{"formula": "SiO₂(101) (α-cristobalite, 4.9 single silanols/nm²)", "case": "reaction O-AlEt2* + N2H4 → O-AlEt(NHNH2)* + C2H6 (co-reactant's ligand exchange; following O-H* + AlEt3 → O-AlEt2* + C2H6; the grafted Al is bonded to one O and one OH of the surface), lateral cell size 1.63 nm²", "xc": "HSE06-D3(BJ)//r²SCAN+rVV10 with a ωB97M-V cluster correction", "remark": "not checked against measurements; includes a rearrangement of the surface", "binding energy of the reactant to the surface (negative if bound) [eV]": -1.16}
{"formula": "H-Si(110) surface with each top Si atom singly terminated", "case": "etch step (*Si)SiF3 + HCl(g) → *SiH + SiClF3(g) (HCl breaking the last Si-Si back bond; once the site has reacted with 2 HF), 1.25 nm² slab model", "xc": "r²SCAN+rVV10", "remark": "not checked against measurements", "adsorption energy ΔE_ads of the unreacted species (more negative = more strongly bound) [eV]": -0.17}